[LAK on r2SCAN geometries] heavily doped Ge (Fd-3m) with Tl substituting for 1.56% of the host atoms (6.8×10²⁰ cm⁻³), periodic charge-neutral doping, pristine r2SCAN lattice constants, SOC not included, using the L-valley conduction band edge (remark: not checked against measurements): E_c(Γ) − E_CBM in the undoped host = 0.032 eV, doping-induced change in the conduction valley offset E_Γ − E_c = -0.005 eV, E_c(0.81 ΓX) − E_CBM in the undoped host = 0.301 eV, doped-minus-undoped energy of the conduction valley at fraction 0.81 along Γ–X, each referenced to its own band edge = 0.001 eV
[HSE06 on r2SCAN geometries] Ge (Fd-3m) with As on 1.85% of the Ge sites (8.1×10²⁰ cm⁻³), periodic array of neutral dopants, at the undoped r2SCAN lattice, no spin-orbit coupling, conduction band edge taken at L (remark: not checked against measurements): E_c(Γ) − E_CBM in the undoped host = -0.035 eV, E_c(0.81 ΓX) − E_CBM in the undoped host = 0.318 eV, doped-minus-undoped energy of the conduction valley at fraction 0.81 along Γ–X, each referenced to its own band edge = 0.102 eV
[HSE06 on r2SCAN geometries] heavily doped Ge (Fd-3m) with Sn substituting for 1.85% of the host atoms (8.1×10²⁰ cm⁻³), periodic charge-neutral doping, pristine r2SCAN lattice constants, SOC not included, using the L-valley conduction band edge (remark: not checked against measurements): E_c(Γ) − E_CBM in the undoped host = -0.035 eV, doping-induced change in the conduction valley offset E_Γ − E_c = -0.013 eV, E_c(0.81 ΓX) − E_CBM in the undoped host = 0.318 eV, doped-minus-undoped energy of the conduction valley at fraction 0.81 along Γ–X, each referenced to its own band edge = -0.024 eV
[TASK on r2SCAN geometries] heavily doped Ge (Fd-3m) with N substituting for 1.85% of the host atoms (8.1×10²⁰ cm⁻³), periodic charge-neutral doping, pristine r2SCAN lattice constants, SOC not included, using the L-valley conduction band edge (remark: not checked against measurements): E_c(Γ) − E_CBM in the undoped host = -0.077 eV, E_c(0.81 ΓX) − E_CBM in the undoped host = 0.439 eV
[LAK on r2SCAN geometries] heavily doped Ge (Fd-3m) with N substituting for 1.56% of the host atoms (6.8×10²⁰ cm⁻³), periodic charge-neutral doping, pristine r2SCAN lattice constants, SOC not included, using the L-valley conduction band edge (remark: not checked against measurements): E_c(Γ) − E_CBM in the undoped host = 0.032 eV, E_c(0.81 ΓX) − E_CBM in the undoped host = 0.301 eV
[r²SCAN] heavily doped Ge (Fd-3m) with Sb substituting for 0.463% of the host atoms (2.0×10²⁰ cm⁻³), periodic charge-neutral doping, pristine r2SCAN lattice constants, SOC not included, using the L-valley conduction band edge (remark: not checked against measurements): E_c(Γ) − E_CBM in the undoped host = -0.062 eV, doping-induced change in the conduction valley offset E_Γ − E_c = 0.007 eV, E_c(0.81 ΓX) − E_CBM in the undoped host = 0.346 eV, doped-minus-undoped energy of the conduction valley at fraction 0.81 along Γ–X, each referenced to its own band edge = -0.007 eV
[TASK on r2SCAN geometries] substitutional Ge_(1−x)In_x (Fd-3m, x = 3.12%, [In] = 1.4×10²¹ cm⁻³), periodic charge-neutral doping, pristine r2SCAN lattice constants, SOC not included, using the L-valley conduction band edge (remark: not checked against measurements): E_c(Γ) − E_CBM in the undoped host = -0.077 eV, doping-induced change in the conduction valley offset E_Γ − E_c = 0.017 eV, E_c(0.81 ΓX) − E_CBM in the undoped host = 0.439 eV, doped-minus-undoped energy of the conduction valley at fraction 0.81 along Γ–X, each referenced to its own band edge = -0.029 eV
[LAK on r2SCAN geometries] heavily doped Ge (Fd-3m) with As substituting for 0.781% of the host atoms (3.4×10²⁰ cm⁻³), periodic charge-neutral doping, pristine r2SCAN lattice constants, SOC not included, using the L-valley conduction band edge (remark: not checked against measurements): E_c(Γ) − E_CBM in the undoped host = 0.032 eV, doping-induced change in the conduction valley offset E_Γ − E_c = -0.027 eV, E_c(0.81 ΓX) − E_CBM in the undoped host = 0.300 eV, doped-minus-undoped energy of the conduction valley at fraction 0.81 along Γ–X, each referenced to its own band edge = 0.006 eV